Q: What does HSE06 give for H interstitial in low-density amorphous InGaZnO4 (4.75 g/cm³) (168-atom supercell, sample 4) (remark: a learned potential made the glass; the activation energy is too high, to judge by measurements)?
A: The E_m (long-range, from the deepest site), q = +1 is 1.23 eV.

Task: estimate the HISS result for H at an interstitial site in amorphous In-Ga-Zn oxide (In:Ga:Zn = 2:2:1 at. ratio) (168-atom supercell, sample 3) (remark: a learned potential made the glass; the activation energy is too high, to judge by measurements).
Answer: E_m (long-range, from the deepest site), q = +1 1.36 eV

Task: estimate the r2SCAN result for interstitial H in amorphous In2O3 (in cells of 150 atoms) (sample-averaged value) (remark: a learned potential made the glass; the activation energy is too high, to judge by measurements on In-Ga-Zn oxides).
Answer: E_m (long-range, from the deepest site), q = +1 1.33 eV

Q: What does HSE06 give for a-In-Si-O (In:Si = 14:1) containing an H_i defect (152-atom supercell, sample 3) (remark: a learned potential made the glass; the activation energy is too high, to judge by measurements on In-Ga-Zn oxides)?
A: The E_m (long-range, from the deepest site), q = +1 is 1.26 eV.

Task: estimate the HSE06 (relaxed in HSE06) result for a-Sn-Zn-O (Sn:Zn = 1:2) containing an H_i defect (sample-averaged value) (remark: a learned potential made the glass; the activation energy is too high, to judge by measurements on In-Ga-Zn oxides).
Answer: E_m (long-range, from the deepest site), q = +1 1.25 eV

Q: What does HISS give for interstitial H in amorphous In-Sn-Zn oxide (In:Sn:Zn = 4:1:1) (150-atom sample no. 1) (remark: a learned potential made the glass; the activation energy is too high, to judge by measurements on In-Ga-Zn oxides)?
A: The E_m (long-range, from the deepest site), q = +1 is 1.40 eV.

Task: estimate the HSE06 (relaxed in HSE06) result for oxygen vacancy (V_O) in amorphous indium gallium zinc oxide with In:Ga:Zn = 1:1:4 (156-atom supercell, sample 4) (remark: a learned potential made the glass; not checked against measurements; corrected for the glass's own relaxation).
Answer: E_m (long-range, from the deepest site), q = +2 1.45 eV